crystal  space group  case  method  remark  result
Ca4P2ClBr  P2/m  -  GAM  without LO-TO splitting  highest optical phonon frequency at Γ 297 cm-1
PbBrI  P21/m  +1% biaxial strain in the (100) plane  rVV10  without LO-TO splitting  highest optical phonon frequency at Γ 117 cm-1
V3WSi2  Fmm2  -  r2SCAN meta-GGA  -  bulk resistivity at room temperature 76.6 μΩ-cm
Ag₂CdPbS₂Se₂  Fmm2, orthorhombic  -  PET-OMAD-S (machine-learned potential)  -  E_f -0.21 eV per atom
La₂PdCuGe₂  P6̄m2, hexagonal  -  LAK  -  average DOS within approximately ±0.2 eV of the Fermi level 0.472 states/eV per atom
Ge₃S₅Se  Cm, monoclinic  +3% biaxial strain in the (001) plane  r2SCAN+rVV10  -  lowest optical phonon frequency at Γ (imaginary shown as negative) 76.69 cm-1
TiWCu  P4/nmm  -  PET-OMat-S (machine-learned potential)  -  single-crystal elastic constant C44 83.58 GPa; ν (Hill average) 0.304; longitudinal acoustic velocity (polycrystalline average) 5.064 km s⁻¹; aggregate shear-wave velocity VS 2.688 km s⁻¹; Debye temperature (elastic) 364.3 K
Sr₂SbAsH₂  Pm, monoclinic  -  SevenNet-0+D3(BJ) (machine-learned potential)  doubtful: it relaxed to a cell whose proportions differ from the given one's by over 8%  volume 23.4 Å3/atom
Sr2ZnO2Br2  C2/m  +0.5% biaxial strain in the (100) plane  r2SCAN+D3(BJ)-ATM  -  calculated direct gap Eg,dir 4.404 eV
CuAl₄Si  I4₁/amd, tetragonal  -  SevenNet-0 (machine-learned potential)  -  Voigt–Reuss–Hill shear modulus 16.61 GPa; Young's modulus (Voigt–Reuss–Hill average) 46.95 GPa; single-crystal elastic constant C11 99.29 GPa; single-crystal elastic constant C12 87.76 GPa; single-crystal elastic constant C13 79.44 GPa; single-crystal elastic constant C33 123.0 GPa
Ca2In4S5O3  Cm  -  GGA-PBEsol  doubtful  total (electronic + ionic) dielectric constant 14.9
kesterite Cu₂ZnGeS₄  -  -  GGA-PBEsol  -  volume 18.2 Å3/atom
ordered Ga₀.₆In₀.₄Bi  I4̄m2, tetragonal  +2.4% biaxial strain in the (100) plane  HSE06 hybrid DFT  -  volume 35.7 Å3/atom
SnTe₂  P2₁/c, monoclinic  -  r2SCAN+D3(BJ)  -  lowest optical phonon frequency at Γ (imaginary shown as negative) 24.75 cm-1
LaNi₃Cu₂  P6/mmm, hexagonal  +2.4% biaxial strain in the (0001) plane  MS-B86bl  -  average DOS within approximately ±0.2 eV of the Fermi level 0.615 states/eV per atom
SrCdF₄  I4₁/a, tetragonal  -  r2SCAN meta-GGA  -  single-crystal elastic constant C33 91.24 GPa; single-crystal elastic constant C44 26.64 GPa; ν (Hill average) 0.296; longitudinal acoustic velocity (polycrystalline average) 4.340 km s⁻¹; aggregate shear-wave velocity VS 2.336 km s⁻¹; Debye temperature (elastic) 318.0 K